DFT results

Within r2SCAN+U, a (101) slab of cesium barium chromium fluoride (CsBa<sub>2</sub>Cr<sub>2</sub>F<sub>11</sub>) (I4/mmm) (top layer a half layer of Cs, then 2 F) is found to have an occupied surface-state energy referenced to the valence band top of 0.20 eV and a mean in-plane tensile surface stress of -0.1 N/m.